First-principles data

Calculations on CaAgAs (Pnma) (at 300 K) with r2SCAN yield a heat-carrier mean free path (median) of 24 nm, a thermal-conductivity-weighted median phonon group velocity of 2.2 km/s and a τ_median of heat-conducting phonons of 11 ps.
Calculations on K2CuP (Cmcm) (at 300 K) with r2SCAN+rVV10 yield a heat-carrier mean free path (median) of 11 nm, a thermal-conductivity-weighted median phonon group velocity of 2.3 km/s and a τ_median of heat-conducting phonons of 4.6 ps.
Calculations on FeCrF6 (R-3) (at 300 K) with r2SCAN+U yield a heat-carrier mean free path (median) of 23 nm, a thermal-conductivity-weighted median phonon group velocity of 3.4 km/s and a τ_median of heat-conducting phonons of 6.3 ps.
Calculations on rhombohedral Ni3C (at T = 600 K) with r2SCAN yield a heat-carrier mean free path (median) of 4.1 nm, a thermal-conductivity-weighted median phonon group velocity of 2.4 km/s and a τ_median of heat-conducting phonons of 1.8 ps.